CrB-type strontium monosilicide by r²SCAN -> G 34 GPa, elastic modulus 82 GPa
CaSr₂TeO₆ (#14) by PBEsol -> G 62 GPa, elastic modulus 157 GPa
Li₂MnVP₂O₈ (#11) by r²SCAN -> G 52 GPa, elastic modulus 132 GPa
Nb6FeAl (Pm-3) by r²SCAN -> G 81 GPa, elastic modulus 209 GPa
GaSc₂S (#63) by r2SCAN+rVV10 -> G 62 GPa, elastic modulus 152 GPa
TaAlCaO₅ (#15) by r²SCAN -> G 47 GPa, elastic modulus 126 GPa
Au₂TeS (#8) by r2SCAN+D4 -> G 12 GPa, elastic modulus 31 GPa
RhRe₃ (#194) by r²SCAN -> G 190 GPa, elastic modulus 484 GPa
double perovskite CaBa₂TeO₆ by r²SCAN -> G 72 GPa, elastic modulus 179 GPa
Ti₅CaO₁₁ (#62) by r²SCAN -> G 74 GPa, elastic modulus 194 GPa
SnTeS (#14) by r2SCAN+rVV10 -> G 8 GPa, elastic modulus 20 GPa
Ru₂Tm (#194) by r²SCAN -> G 45 GPa, elastic modulus 125 GPa